Calculated properties

DFT-HSE06 gives Ca5 Ge9 In1 O24 (Cm, monoclinic) a density of 4.92 g/cm3.
DFT-r2SCAN gives Ti2SbN (Cmcm) a density of 5.78 g/cm3, a signed distance to the hull of all other phases (positive above) of 82 meV atom⁻¹, a cohesive energy per atom of 5.35 eV atom⁻¹ and a DOS at E_F of 0.59 per eV per atom.
DFT-r2SCAN predicts that Ca1 Co3 Mg1 Na1 Si3 Zr1 (P4/nmm, tetragonal) has a density of 4.04 g/cm3, a signed distance to the hull of all other phases (positive above) of 36 meV atom⁻¹, a cohesive energy per atom of 4.37 eV atom⁻¹ and a DOS at E_F of 0.51 per eV per atom.
DFT-r2SCAN predicts that Co1 Fe3 Sc2 (Cmcm, orthorhombic) has a density of 6.03 g/cm3, a signed distance to the hull of all other phases (positive above) of 17 meV atom⁻¹, a cohesive energy per atom of 4.70 eV atom⁻¹ and a DOS at E_F of 0.35 per eV per atom.
r²SCAN+rVV10 predicts that B3 Ba5 N6 (Im-3m, cubic) has a density of 5.00 g/cm3, a cohesive energy per atom of 5.36 eV atom⁻¹ and a DOS at E_F of 0.616 per eV per atom.
DFT-r2SCAN gives KNaBa2B12Se2 (C2221) a density of 3.83 g/cm3, a signed distance to the hull of all other phases (positive above) of 29 meV atom⁻¹ and a cohesive energy per atom of 5.39 eV atom⁻¹.
DFT-r2SCAN predicts that Al3 Ge1 N5 Zn1 (C222_1, orthorhombic) has a density of 4.46 g/cm3, a signed distance to the hull of all other phases (positive above) of 18 meV atom⁻¹ and a cohesive energy per atom of 5.10 eV atom⁻¹.
r²SCAN+rVV10 predicts that TlCu2SiSe4 (I-42m) has a density of 6.15 g/cm3, a signed distance to the hull of all other phases (positive above) of 67 meV atom⁻¹, a cohesive energy per atom of 3.62 eV atom⁻¹ and a DOS at E_F of 0.31 per eV per atom.
r²SCAN+D4 predicts that As1 P1 Se3 (P2_1/c, monoclinic) has a density of 4.20 g/cm3.
r²SCAN+rVV10 predicts that MgHg4S5 (I-4m2) has a density of 6.57 g/cm3, a signed distance to the hull of all other phases (positive above) of 50 meV atom⁻¹ and a cohesive energy per atom of 2.50 eV atom⁻¹.
DFT-r2SCAN predicts that cubic RbMgF3 has a density of 4.14 g/cm3, a signed distance to the hull of all other phases (positive above) of -16 meV atom⁻¹ and a cohesive energy per atom of 4.56 eV atom⁻¹.
r²SCAN+U gives BaFeO2 (P4/mmm) a density of 5.93 g/cm3 and a signed distance to the hull of all other phases (positive above) of 49 meV atom⁻¹.
r²SCAN+rVV10 predicts that La3OsSbSiO2Br (P4/nmm) has a density of 7.44 g/cm3, a signed distance to the hull of all other phases (positive above) of 14 meV atom⁻¹, a cohesive energy per atom of 6.32 eV atom⁻¹ and a DOS at E_F of 0.25 per eV per atom.
DFT-r2SCAN predicts that Mg1 Si2 Te6 Ti1 (R3, rhombohedral) has a density of 4.79 g/cm3, a signed distance to the hull of all other phases (positive above) of 20 meV atom⁻¹ and a cohesive energy per atom of 3.44 eV atom⁻¹.
DFT-r2SCAN gives P1 W1 (I4_1md, tetragonal) a density of 12.32 g/cm3, a signed distance to the hull of all other phases (positive above) of 45 meV atom⁻¹, a cohesive energy per atom of 6.06 eV atom⁻¹ and a DOS at E_F of 0.53 per eV per atom. In the lab, P1 W1 (MnP-type, Pnma) shows a density of 12.3 g/cm³.
DFT-r2SCAN gives As1 N3 Zr3 (C2/m, monoclinic) a density of 5.72 g/cm3, a signed distance to the hull of all other phases (positive above) of 11 meV atom⁻¹ and a cohesive energy per atom of 6.56 eV atom⁻¹.